Crystal & Symmetry & Theory & Result \\
\hline
Li2PdI6 & #162 & r2SCAN+rVV10 & average Bader charge of Li 0.90 e; average Bader charge of Pd 0.32 e; average Bader charge of I -0.35 e \\
BaSrGe2 & #26 & DFT (r2SCAN) & average Bader charge of Ba 1.10 e; average Bader charge of Sr 1.31 e; average Bader charge of Ge -1.21 e \\
Ca2Rh3Au & #166 & DFT (r2SCAN) & average Bader charge of Ca 1.36 e; average Bader charge of Rh -0.63 e; average Bader charge of Au -0.83 e \\
Cu2NiSi & #123 & DFT (r2SCAN) & average Bader charge of Cu 0.00 e; average Bader charge of Ni -0.18 e; average Bader charge of Si 0.18 e \\
BaScGa & #129 & DFT (r2SCAN) & average Bader charge of Ba 1.05 e; average Bader charge of Sc 1.38 e; average Bader charge of Ga -2.43 e \\
SrCa2Si3O9 & P-1 & DFT (r2SCAN) & average Bader charge of Sr 1.68 e; average Bader charge of Ca 1.65 e; average Bader charge of Si 3.30 e; average Bader charge of O -1.65 e \\
Cs3AuTe & #11 & r2SCAN+rVV10 & average Bader charge of Cs 0.73 e; average Bader charge of Au -0.75 e; average Bader charge of Te -1.43 e \\
Ca4FeO5 & #12 & r2SCAN+U & average Bader charge of Ca 1.52 e; average Bader charge of Fe 1.36 e; average Bader charge of O -1.49 e \\
Au6Zn2Al & #12 & DFT (r2SCAN) & average Bader charge of Au -0.52 e; average Bader charge of Zn 0.62 e; average Bader charge of Al 1.91 e \\
La4Ga2O & #139 & DFT (r2SCAN) & average Bader charge of La 1.30 e; average Bader charge of Ga -1.88 e; average Bader charge of O -1.44 e \\
Ca2Ni4GeSb3 & #115 & DFT (r2SCAN) & average Bader charge of Ca 1.41 e; average Bader charge of Ni -0.38 e; average Bader charge of Ge -0.22 e; average Bader charge of Sb -0.35 e \\
Ca2Pt5Cu2In & #127 & DFT (r2SCAN) & average Bader charge of Ca 1.41 e; average Bader charge of Pt -0.77 e; average Bader charge of Cu 0.12 e; average Bader charge of In 0.78 e \\
Hf5Ni2Ir & #140 & DFT (r2SCAN) & average Bader charge of Hf 1.29 e; average Bader charge of Ni -1.68 e; average Bader charge of Ir -3.10 e \\
PrV2O6(IO3) & #57 & DFT (r2SCAN) & average Bader charge of Pr 2.38 e; average Bader charge of V 2.30 e; average Bader charge of I 2.75 e; average Bader charge of O -1.08 e \\
KVTeO5 & #14 & DFT (r2SCAN) & average Bader charge of K 0.88 e; average Bader charge of V 2.23 e; average Bader charge of Te 2.45 e; average Bader charge of O -1.11 e \\
C10H20I2Si2 & #2 & r2SCAN+rVV10 & average Bader charge of Si 2.93 e; average Bader charge of C -0.66 e; average Bader charge of H 0.03 e; average Bader charge of I 0.07 e \\
Hf2ZnGa & #38 & DFT (r2SCAN) & average Bader charge of Hf 1.14 e; average Bader charge of Zn -1.05 e; average Bader charge of Ga -1.23 e \\
MoPd6Cu & #123 & DFT (r2SCAN) & average Bader charge of Mo 1.11 e; average Bader charge of Pd -0.22 e; average Bader charge of Cu 0.24 e \\
CeTbSe2S & #63 & r2SCAN+rVV10 & average Bader charge of Ce 1.85 e; average Bader charge of Tb 1.90 e; average Bader charge of Se -1.23 e; average Bader charge of S -1.28 e \\
C17H13NO3 & #2 & r2SCAN+rVV10 & average Bader charge of C 0.23 e; average Bader charge of H 0.07 e; average Bader charge of O -1.17 e; average Bader charge of N -1.26 e \\
V3Fe2Ga2 & #166 & DFT (r2SCAN) & average Bader charge of V 0.61 e; average Bader charge of Fe -0.53 e; average Bader charge of Ga -0.39 e \\
BiGaRh2S6 & #11 & DFT (r2SCAN) & average Bader charge of Bi 1.32 e; average Bader charge of Ga 1.29 e; average Bader charge of Rh 0.62 e; average Bader charge of S -0.64 e \\
TaIr2 & #65 & DFT (r2SCAN) & average Bader charge of Ta 1.63 e; average Bader charge of Ir -0.82 e \\
InAlTe3 & #14 & r2SCAN+rVV10 & average Bader charge of In 0.89 e; average Bader charge of Al 1.98 e; average Bader charge of Te -0.96 e \\
MgIr4Zn2Sn & #123 & DFT (r2SCAN) & average Bader charge of Mg 1.63 e; average Bader charge of Ir -0.98 e; average Bader charge of Zn 0.60 e; average Bader charge of Sn 1.08 e \\
double perovskite Sr2CaIrO6 & - & DFT (r2SCAN) & average Bader charge of Sr 1.63 e; average Bader charge of Ca 1.56 e; average Bader charge of Ir 2.29 e; average Bader charge of O -1.19 e \\
SrRuTaO6 & #149 & DFT (r2SCAN) & average Bader charge of Sr 1.71 e; average Bader charge of Ru 2.15 e; average Bader charge of Ta 3.00 e; average Bader charge of O -1.14 e \\
Y4NiAl3 & #123 & DFT (r2SCAN) & average Bader charge of Y 1.39 e; average Bader charge of Ni -1.62 e; average Bader charge of Al -1.32 e \\
ThCr2Si2-type LaIr2Si2 & - & DFT (r2SCAN) & average Bader charge of La 1.58 e; average Bader charge of Ir -1.47 e; average Bader charge of Si 0.68 e \\
Ba3SrCu & #11 & DFT (r2SCAN) & average Bader charge of Ba 0.42 e; average Bader charge of Sr -0.21 e; average Bader charge of Cu -1.04 e \\
Sr2Au5Si3 & Ibam & DFT (r2SCAN) & average Bader charge of Sr 1.45 e; average Bader charge of Au -0.89 e; average Bader charge of Si 0.51 e \\
BaRuSn3 & I4mm & DFT (r2SCAN) & average Bader charge of Ba 1.23 e; average Bader charge of Ru -0.87 e; average Bader charge of Sn -0.12 e \\